Simulation summary

* AgB₃O₅ (space group Pna2₁), at 600 K: r2SCAN meta-GGA lattice thermal conductivity κ_L in the a direction 1.9 W/(m·K), κ_L along b 1.8 W/(m·K), κ_L along c 2.0 W/(m·K)
* chalcopyrite BCuSe₂ (space group I-42d), at 300 K: r2SCAN meta-GGA lattice thermal conductivity κ_L in the a direction 6.9 W/(m·K), κ_L along b 6.9 W/(m·K), κ_L along c 8.0 W/(m·K)